Simulation summary

LuRhSn (P-62m), r2SCAN structure | LAK + Boltzmann transport with a constant mean free path (remark: the same calculation in r2SCAN missed its lab check) | ordinary low-field Hall coefficient R_H for B ∥ a at 295 K (negative for electrons) 1.24 ×10⁻¹⁰ m³/C | initial slope dρ_H/dB of the ordinary Hall resistivity at 295 K for B ∥ c (negative if electron-like) 8.27 ×10⁻¹⁰ m³/C | ordinary Hall effect (OHE) coefficient averaged over orientations at 295 K (weak field, negative for electrons) 3.59 ×10⁻¹⁰ m³/C
ZnPtSc (#63), r2SCAN structure, axes a < c < b | PBEsol + Boltzmann transport with a constant mean free path (remark: the same calculation in r2SCAN missed its lab check; a component's sign depends on the scattering that is assumed) | ordinary low-field Hall coefficient R_H for B ∥ a at 295 K (negative for electrons) -0.664 ×10⁻¹⁰ m³/C | ordinary R_H at 295 K (H ∥ b, low-field limit, negative if electron-like) 0.777 ×10⁻¹⁰ m³/C | initial slope dρ_H/dB of the ordinary Hall resistivity at 295 K for B ∥ c (negative if electron-like) -0.581 ×10⁻¹⁰ m³/C | ordinary Hall effect (OHE) coefficient averaged over orientations at 295 K (weak field, negative for electrons) -0.156 ×10⁻¹⁰ m³/C
Tl₂Sr (#194), r2SCAN structure | HSE06 + Boltzmann transport with a constant relaxation time (remark: the same calculation in r2SCAN missed its lab check on Hall coefficients for a constant mean free path) | ordinary low-field Hall coefficient R_H for B ∥ a at 295 K (negative for electrons) -28.2 ×10⁻¹⁰ m³/C | initial slope dρ_H/dB of the ordinary Hall resistivity at 295 K for B ∥ c (negative if electron-like) -26.2 ×10⁻¹⁰ m³/C | ordinary Hall effect (OHE) coefficient averaged over orientations at 295 K (weak field, negative for electrons) -27.6 ×10⁻¹⁰ m³/C
tetragonal molybdenum monoboride, r2SCAN structure | r²SCAN + Boltzmann transport with a constant mean free path (remark: this method missed its lab check) | ordinary low-field Hall coefficient R_H for B ∥ a at 295 K (negative for electrons) -1.34 ×10⁻¹⁰ m³/C | initial slope dρ_H/dB of the ordinary Hall resistivity at 295 K for B ∥ c (negative if electron-like) -0.761 ×10⁻¹⁰ m³/C | ordinary Hall effect (OHE) coefficient averaged over orientations at 295 K (weak field, negative for electrons) -1.15 ×10⁻¹⁰ m³/C